Simulation summary

compound & space group & case & functional & remark & result \\
\hline
Cs$_{2}$SeF$_{2}$Cl$_{4}$ & I4/mmm & sulfur substitutional on chlorine (SCl), site fraction 1/16 & DD-r²SCANH & - & calculated gap between filled and empty levels 3.531 eV; net spin moment of the cell 1 μB; largest spin moment on one atom 0.551 μB \\
Cr3Si-type Ti$_{3}$Pt & - & molybdenum substitutional on platinum (MoPt), site fraction 1/8 & r2SCAN meta-GGA & - & lattice constant a 5.031 Å; mean distance from the doped site to its 12 nearest neighbours 2.818 Å; change in volume per atom 0.479 % \\
Ca$_{2}$RhPd$_{3}$Ge$_{4}$ & P$\bar{4}$m2 & - & r2SCAN meta-GGA & doubtful: the k-mesh, or the interpolation on it, may be too coarse & lattice constant a 4.143 Å; lattice constant c 10.70 Å \\
TaMoSe$_{2}$Te$_{2}$ & P3m1 & neutral molybdenum monovacancy (VMo) (next to 3 Se and 3 Te), 36-atom supercell & rVV10 & - & mean outward shift of the defect site's first shell of neighbours 0.003 Å; largest shift of a host atom 0.214 Å \\
chalcopyrite CuBSe2 & I-42d & Zn substituting for B, 1 in 8 & DFT (PBEsol) & - & substitution energy -0.63 eV \\
Zr$_{6}$N$_{2}$O & Pnnm & - & DFT-LDA & - & density of states within about 0.4 eV of the Fermi level 0.728 states/eV per atom \\
MgPd$_{2}$Ag & P4/mmm & neutral magnesium monovacancy (VMg), 32-atom supercell & r²SCAN+rVV10+SOC & - & density of states within about 0.4 eV of the Fermi level 0.359 states/eV per atom \\
Hf$_{4}$AlC$_{2}$Se & P$\bar{6}$m2 & neutral aluminum monovacancy (VAl), 32-atom cell, chemical potentials of the pure elements & MS-PBEl & doubtful: it includes the strain energy of another functional's geometry & formation energy 2.97 eV \\
MgIr$_{2}$Sn$_{2}$ & - & (10$\bar{1}$0) thin film, slab thickness of about 12 Å, indexed in the ordered cell, Ir atoms nearest the surface replaced with Co & PBEsol+DMFT & - & largest lasting moment of a d shell in the paramagnet 0.665 μB; largest instantaneous moment of a d shell 1.463 μB; mass enhancement of the quasiparticles 1.639 \\
Rh$_{4}$Ni$_{5}$ & I4/mmm & - & r²SCAN+rVV10 & - & calculated band gap 0.00 eV \\
ScHfZnIn & P4mm & gallium substitutional on zinc (GaZn), site fraction 1/8 & DFT (PBEsol) & - & density of states within about 0.4 eV of the Fermi level 0.765 states/eV per atom \\
ordered Cd$_{0.5}$Hg$_{0.5}$S & R3m & copper substitutional on mercury (CuHg), site fraction 1/7 & DFT (PBEsol) & - & substitution energy 0.40 eV \\